Q: What does r²SCAN+rVV10 give for BaIn2Br4 in P21/m?
A: The density is 4.90 g/cm³ and the cohesive energy is 3.39 eV/atom.

Task: estimate the DFT (r2SCAN) result for ZnNdPO in R3̄m.
Answer: formation energy -2.04 eV/atom

Q: What does r²SCAN+rVV10 give for PdSeS in P2₁2₁2₁?
A: The formation energy is -0.32 eV/atom.

Task: estimate the DFT (r2SCAN) result for BaMg3In in I4mm.
Answer: share of sunlight that a flat surface absorbs 39 %, plasmonic quality −ε1/ε2 at 250 nm 1.24, reflectance at 250 nm 58 %, transmittance of daylight through a film 10 nm thick 30 %, contrast of the reflectance between polarisations at 250 nm 12 points and ratio of the second-greatest to the greatest of the three principal plasma energies 0.80

Q: What does DFT (r2SCAN) give for LuCuZnIn in F-43m?
A: The net magnetic moment is 0.00 μB/atom.

Task: estimate the perturbation theory (r²SCAN) result for Zn₂Li₂Se₃ in R3̄m (temperature: 300, bands: hse06, carriers: holes, doping: 19).
Answer: electronic permittivity, as AMSET was given it 5.7

Task: estimate the G0W0@r²SCAN result for kyawthuite (BiSbO₄) (start: r²SCAN).
Answer: least direct gap by G0W0 from r2SCAN 4.55 eV and excess of the least direct gap over the band gap by G0W0 from r2SCAN 0.11 eV

Task: estimate the r²SCAN+rVV10, averaged at 300 K result for Mn₂MgAs₂ in P3̄m1.
Answer: mean hole mass 0.68 mₑ

Task: estimate the Boltzmann equation in PET-MAD, on a structure that the potential relaxed and DFT didn't result for ScLaSe₃ in Pnma (temperature: 300).
Answer: share of the lattice thermal conductivity that is tunnelling between modes at 300 K by the Boltzmann equation in a learned potential 9 %, share of the heat-carrying phonons' scattering that is by four-phonon collisions at 300 K by the Boltzmann equation in a learned potential 9 % and free path beyond which half of the heat is carried at 300 K by the Boltzmann equation in a learned potential 18.4 nm

Task: estimate the DFT (r2SCAN) result for MgSiO3 in Pbcn.
Answer: net magnetic moment 0.00 μB/atom

Q: What does rev-vdW-DF2 give for SnClF₃ in I4mm?
A: The volume is 20.0 Å³/atom.

Task: estimate the DFT (r2SCAN) result for Pd₄Tc₂N in R3̄m.
Answer: net magnetic moment 0.00 μB/atom